Crystal & System & Functional & Remark & Result \\
\hline
hydroxylated hexagonal La$_2$O$_3$(0001) slab with a surface OH concentration of 10.0 nm⁻² & reaction O-H* + Ru(tmm)(CO)3 → O-Ru(CO)3(tmm·H)* (Ru(tmm)(CO)3 = tricarbonyl(trimethylenemethane)ruthenium), 1.20 nm² supercell, gas pressure 10 Pa & transition-state theory on r2SCAN+rVV10 & this method missed its lab check on sticking probabilities; includes a rearrangement of the surface; the product can fall back, so it assumes a further step that takes 1 s; the saddle may be that of another motion; the slab has a lower form; the surface has many forms, and lower ones may exist; with estimated vibrations & log10(net TOF / s⁻¹) at 150 °C, without competing reactions -11.6; log10(net TOF / s⁻¹) at 250 °C, without competing reactions -12.3; log10(net TOF / s⁻¹) at 350 °C, without competing reactions -12.7; log10(net TOF / s⁻¹) at 450 °C, without competing reactions -13.0 \\
amorphous HfO2 with 6.7 OH per nm² & reaction O-H* + HfCl4 → O-HfCl3* + HCl at a full inhibitor layer of imidazole (bound by imidazole + OH* → C3H3N2* + H2O; 3.3 per nm²), 1.19 nm² cell, gas at 10 Pa & transition-state theory on optB88-vdW//r2SCAN+rVV10 & not checked against measurements; an unconfirmed saddle; one patch of a glass that a learned potential made; the separated products may be too high; with estimated vibrations & log10(net TOF / s⁻¹) at 150 °C, without competing reactions -2.1; log10(net TOF / s⁻¹) at 250 °C, without competing reactions 0.8; log10(net TOF / s⁻¹) at 350 °C, without competing reactions 2.7 \\
NiSi(010) without adsorbates, in the Pnma convention that takes b as the shortest axis & reaction HfCp(NMe2)3 → Hf(NMe2)3* + C5H5* (with further changes of bonds; HfCp(NMe2)3 = (cyclopentadienyl)tris(dimethylamido)hafnium), 1.13 nm² supercell, gas pressure 10 Pa & transition-state theory on rev-vdW-DF2//r2SCAN+rVV10 & this method missed its lab check on sticking probabilities; a lower path may exist; crowded by its periodic images; other bonds change too; the product can fall back, so it assumes a further step that takes 1 s; the slab has a lower form; with estimated vibrations & log10(net TOF / s⁻¹) at 150 °C, without competing reactions -5.6; log10(net TOF / s⁻¹) at 250 °C, without competing reactions -3.9; log10(net TOF / s⁻¹) at 350 °C, without competing reactions -5.9; log10(net TOF / s⁻¹) at 450 °C, without competing reactions -7.9 \\
bare (110) face of NiAl & reaction [C4H9S]* + HfCl4 → Cl* + [C4H9S]HfCl3 at a full inhibitor layer of butanethiol (bound by BuSH → C4H9S* + ½ H2; 6.5 per nm²), less one molecule per cell,, 0.92 nm² supercell, gas pressure 10 Pa & transition-state theory on r2SCAN+rVV10 & not checked against measurements; a structure isn't fully relaxed; from a constrained structure, not a true saddle; the final products' energy is unknown; the reference layer relaxed to a lower form; the top may be a constrained point on the way into the layer; with estimated vibrations & log10(net TOF / s⁻¹) at 150 °C, without competing reactions -36.8; log10(net TOF / s⁻¹) at 250 °C, without competing reactions -29.7; log10(net TOF / s⁻¹) at 350 °C, without competing reactions -24.9 \\
bare TiN(100) & reaction Ru(EtCp)2 → C14H17Ru* + H* (by C-H scission, on the surface's metal atoms; Ru(EtCp)2 = bis(ethylcyclopentadienyl)ruthenium) at a full inhibitor layer of methanesulfonic acid (bound by MeSO3H → CH3SO3* + ½ H2; 5.6 per nm²), 1.78 nm² cell, gas at 10 Pa & transition-state theory on rev-vdW-DF2//r2SCAN+rVV10 & not checked against measurements; a surface atom is drawn up, over an unknown barrier; from a constrained structure, not a true saddle; its electronic state is in doubt; the final products' energy is unknown; with estimated vibrations & log10(net TOF / s⁻¹) at 150 °C, without competing reactions -74.3; log10(net TOF / s⁻¹) at 250 °C, without competing reactions -60.3; log10(net TOF / s⁻¹) at 350 °C, without competing reactions -50.7 \\
clean Ru(0001) surface & reaction [C6H5S]* + HfCp(NMe2)3 → NMe2* + [C6H5S]Hf(C5H5)(NMe2)2* (HfCp(NMe2)3 = (cyclopentadienyl)tris(dimethylamido)hafnium) at a full inhibitor layer of benzenethiol (bound by PhSH → C6H5S* + ½ H2; 1.9 per nm²), 1.57 nm² supercell, gas pressure 10 Pa & transition-state theory on r2SCAN+rVV10 & not checked against measurements; an unconfirmed saddle; the product can fall back, so it assumes a further step that takes 1 s; with estimated vibrations & log10(net TOF / s⁻¹) at 150 °C, without competing reactions -20.1; log10(net TOF / s⁻¹) at 250 °C, without competing reactions -19.0; log10(net TOF / s⁻¹) at 350 °C, without competing reactions -19.2 \\
clean Mo(110) surface & reaction C2F3O* + H2 → C2HF3O + H* at a full inhibitor layer of CF3COOH (bound by CF3COOH → C2OF3* + O* + ½ H2; 3.9 per nm²), 1.54 nm² supercell, gas pressure 10 Pa & transition-state theory on r2SCAN+rVV10 & this method missed its lab check on layers' densities and losses; a lower path may exist; the loss may only thin the layer & log10(net TOF / s⁻¹) at 150 °C, without competing reactions -9.1; log10(net TOF / s⁻¹) at 250 °C, without competing reactions -5.7; log10(net TOF / s⁻¹) at 350 °C, without competing reactions -3.5; log10(net TOF / s⁻¹) at 450 °C, without competing reactions -2.0 \\
bare W(110) & reaction [C8H20NSi]* + Hf(NMe2)4 → NMe2* + [C8H20NSi]Hf(NMe2)3* (Hf(NMe2)4 = tetrakis(dimethylamido)hafnium) at a full inhibitor layer of (tert-butyl)(dimethylamino)dimethylsilane (bound by SiMe2(tBu)(NMe2) → SiC8H20N* + ½ H2; 2.0 per nm²), 1.48 nm² cell, gas at 10 Pa & transition-state theory on r2SCAN+rVV10 & not checked against measurements; from a constrained structure, not a true saddle; the final products' energy is unknown; with estimated vibrations & log10(net TOF / s⁻¹) at 150 °C, without competing reactions -44.1; log10(net TOF / s⁻¹) at 250 °C, without competing reactions -37.0; log10(net TOF / s⁻¹) at 350 °C, without competing reactions -32.1 \\
amorphous SiO$_2$ slab terminated by 4.1 F per nm² & reaction F* + Hf(MeCp)2Me(OMe) → OMe* + Hf(MeCp)2MeF (Hf(MeCp)2Me(OMe) = methoxo(methyl)bis(methylcyclopentadienyl)hafnium), 1.45 nm² supercell, gas pressure 10 Pa & transition-state theory on ωB97M-V//r2SCAN+rVV10 & r2SCAN+rVV10 missed its lab check on sticking probabilities; a higher saddle may lie on the way; an unconfirmed saddle; from a constrained structure, not a true saddle; one patch of a glass that a learned potential made; the adsorbed molecule has a nearly broken bond; the slab has a lower form & log10(net TOF / s⁻¹) at 150 °C, without competing reactions -1.5; log10(net TOF / s⁻¹) at 250 °C, without competing reactions -2.1; log10(net TOF / s⁻¹) at 350 °C, without competing reactions -2.5; log10(net TOF / s⁻¹) at 450 °C, without competing reactions -2.8 \\
non-crystalline Al$_2$O$_3$ with 7.2 surface OH groups per square nanometer & reaction MoCl5 → MoCl5* (between the inhibitors) at a full inhibitor layer of bis(dimethylamino)dimethylsilane (bound by SiMe2(NMe2)2 + H* → SiC4H12N* + C2H7N; 1.8 per nm²), 1.11 nm² supercell, gas pressure 10 Pa & transition-state theory on r2SCAN+rVV10 & not checked against measurements; from a constrained structure, not a true saddle; one patch of a glass that a learned potential made; the product can fall back, so it assumes a further step that takes 1 s; the slab has a lower form; the top may be a constrained point on the way into the layer; with estimated vibrations & log10(net TOF / s⁻¹) at 250 °C, without competing reactions 2.9; log10(net TOF / s⁻¹) at 400 °C, without competing reactions -0.2; log10(net TOF / s⁻¹) at 550 °C, without competing reactions -2.7 \\
bare tetragonal W$_2$N(001), β-Mo$_2$N-type & reaction Ru(EtCp)2 → C14H17Ru* + H* (by C-H scission, with the H going to the surface's N; Ru(EtCp)2 = bis(ethylcyclopentadienyl)ruthenium), 1.46 nm² supercell, gas pressure 10 Pa & transition-state theory on rev-vdW-DF2//r2SCAN+rVV10 & this method missed its lab check on sticking probabilities; crowded by its periodic images; its electronic state is in doubt; the adsorbed molecule has a nearly broken bond; the product can fall back, so it assumes a further step that takes 1 s; the slab has a lower form; with estimated vibrations & log10(net TOF / s⁻¹) at 150 °C, without competing reactions -12.7; log10(net TOF / s⁻¹) at 250 °C, without competing reactions -10.2; log10(net TOF / s⁻¹) at 350 °C, without competing reactions -8.5; log10(net TOF / s⁻¹) at 450 °C, without competing reactions -7.3 \\
β-Si3N4(0001) with 6.0 OH and 6.0 NH per nm², carrying the product of O-H* + MoCp2H2 → O-MoH(C5H5)2* + H2 & reaction MoH(C5H5)2* + H2 → MoH2(C5H5)2* + H* (with that H on an atom that held the fragment, and then MoC10H12 leaves to the gas), 1.50 nm² cell, gas at 10 Pa & transition-state theory on rev-vdW-DF2//r2SCAN+rVV10 & not checked against measurements; an upper limit; the slab has a lower form & log10(net TOF / s⁻¹) at 150 °C, without competing reactions -12.5; log10(net TOF / s⁻¹) at 250 °C, without competing reactions -9.5; log10(net TOF / s⁻¹) at 350 °C, without competing reactions -7.5; log10(net TOF / s⁻¹) at 450 °C, without competing reactions -6.0 \\
silicon (100)-(2×1) surface in which every dimer carries one NH$_2$ group and one hydrogen atom (NH$_2$ always on the same side of the row) & reaction MoOCl4 → MoCl4* + O*, 1.18 nm² supercell, gas pressure 10 Pa & transition-state theory on r2SCAN+rVV10 & this method missed its lab check on sticking probabilities; an electron probably moves on adsorption; with estimated vibrations & log10(net TOF / s⁻¹) at 150 °C, without competing reactions 2.9; log10(net TOF / s⁻¹) at 250 °C, without competing reactions 4.1; log10(net TOF / s⁻¹) at 350 °C, without competing reactions 4.0; log10(net TOF / s⁻¹) at 450 °C, without competing reactions 3.8 \\
bare c-TaN(100) (distorted) & reaction MoCl5 → MoCl4* + Cl* at a full inhibitor layer of pyridine (bound by pyridine → C5H4N* + ½ H2; 5.2 per nm²), 1.54 nm² supercell, gas pressure 10 Pa & transition-state theory on r2SCAN+rVV10 & not checked against measurements; a product has no bond to the surface, and might desorb; each molecule is taken to wait as the bound ion; from a constrained structure, not a true saddle; its electronic state is in doubt; the adsorbed precursor is ionized, so this holds only at about one per cell; the ideal slab's distortion is peculiar to this cell; the product can fall back, so it assumes a further step that takes 1 s; the reference layer relaxed to a lower form; with estimated vibrations & log10(net TOF / s⁻¹) at 250 °C, without competing reactions -13.8; log10(net TOF / s⁻¹) at 400 °C, without competing reactions -11.4; log10(net TOF / s⁻¹) at 550 °C, without competing reactions -9.8 \\
clean Cu(111) surface & reaction [C6H6N]* + RuCpEt(CO)2 → Et* + [C6H6N]Ru(C5H5)(CO)2 (RuCpEt(CO)2 = dicarbonyl(cyclopentadienyl)(ethyl)ruthenium) at a full inhibitor layer of aniline (bound by aniline → C6H6N* + ½ H2; 5.4 per nm²), less one molecule per cell,, 1.48 nm² supercell, gas pressure 10 Pa & transition-state theory on r2SCAN+rVV10 & not checked against measurements; a lower path may exist; a surface atom is drawn up, over an unknown barrier; from a constrained structure, not a true saddle; the final products' energy is unknown; with estimated vibrations & log10(net TOF / s⁻¹) at 150 °C, without competing reactions -48.5; log10(net TOF / s⁻¹) at 250 °C, without competing reactions -39.6; log10(net TOF / s⁻¹) at 350 °C, without competing reactions -33.5 \\
wurtzite CoO(0001) with 5.7 bridging OH per nm² (a model of native cobalt oxide) & reaction O-H* + SiMe2(NMe2)2 → O-SiMe2(NMe2)* + HNMe2 (SiMe2(NMe2)2 = bis(dimethylamino)dimethylsilane), 1.40 nm² supercell, gas pressure 10 Pa & transition-state theory on HSE06-D3(BJ)//r2SCAN+rVV10 & r2SCAN+rVV10 missed its lab check on sticking probabilities; a lower path may exist; includes a rearrangement of the surface; with estimated vibrations & log10(net TOF / s⁻¹) at 150 °C, without competing reactions -7.7; log10(net TOF / s⁻¹) at 250 °C, without competing reactions -6.8; log10(net TOF / s⁻¹) at 350 °C, without competing reactions -6.2; log10(net TOF / s⁻¹) at 450 °C, without competing reactions -5.7 \\
dimerized (100) face of Si$_{0.5}$Ge$_{0.5}$ (2×1 reconstruction, every dimer atom singly Cl-terminated) & reaction Si3H8 → SiH(SiH3)2* + H*, 1.22 nm² supercell, gas pressure 10 Pa & transition-state theory on HSE06-D3(BJ)//r2SCAN+rVV10 & r2SCAN+rVV10 missed its lab check on sticking probabilities; one random arrangement of the alloy; the product can fall back, so it assumes a further step that takes 1 s; with estimated vibrations & log10(net TOF / s⁻¹) at 150 °C, without competing reactions -15.9; log10(net TOF / s⁻¹) at 250 °C, without competing reactions -14.1; log10(net TOF / s⁻¹) at 350 °C, without competing reactions -14.0; log10(net TOF / s⁻¹) at 450 °C, without competing reactions -14.1 \\
disordered RuO$_2$ on Ru(0001) with an OH density of 3.8 nm⁻² (ruthenium native-oxide model) & reaction O-H* + Ru(EtCp)2 → O-Ru(EtCp)* + EtCpH (Ru(EtCp)2 = bis(ethylcyclopentadienyl)ruthenium) at a full inhibitor layer of pyridine (bound by pyridine → pyridine*; 1.9 per nm²), 1.57 nm² supercell, gas pressure 10 Pa & transition-state theory on r2SCAN+rVV10 & not checked against measurements; an unconfirmed saddle; one patch of a glass that a learned potential made; the reference layer relaxed to a lower form; the separated products may be too high; with estimated vibrations & log10(net TOF / s⁻¹) at 150 °C, without competing reactions -9.0; log10(net TOF / s⁻¹) at 250 °C, without competing reactions -7.6; log10(net TOF / s⁻¹) at 350 °C, without competing reactions -6.7 \\
amorphous WO$_3$ surface bearing 4.1 OH groups per square nanometer, a model of the native oxide on W metal & reaction Ru(tmm)(CO)3 → Ru(tmm)(CO)2* + CO (Ru(tmm)(CO)3 = tricarbonyl(trimethylenemethane)ruthenium) at a full inhibitor layer of 3-hexyne (bound by hexyne + H* → C6H11*; 2.7 per nm²), less one molecule per cell,, 1.46 nm² supercell, gas pressure 10 Pa & transition-state theory on HSE06-D3(BJ)//r2SCAN+rVV10 & not checked against measurements; from a constrained structure, not a true saddle; one patch of a glass that a learned potential made; with estimated vibrations & log10(net TOF / s⁻¹) at 150 °C, without competing reactions -18.2; log10(net TOF / s⁻¹) at 250 °C, without competing reactions -14.8; log10(net TOF / s⁻¹) at 350 °C, without competing reactions -12.5 \\